DFT results

- hydroxylated m-HfO2(-111) surface with 2.3 nm⁻² terminal and 2.3 nm⁻² bridging OH, reaction O-H* + O-WF5* → (O)2WF4* + HF (later ligand exchange; following O-H* + WF6 → O-WF5* + HF; the grafted W is bonded to two O of the surface), 1.31 nm² cell: r²SCAN+rVV10 (remark: so low a frequency is only rough) lower bound on the imaginary frequency of the transition state 88 cm-1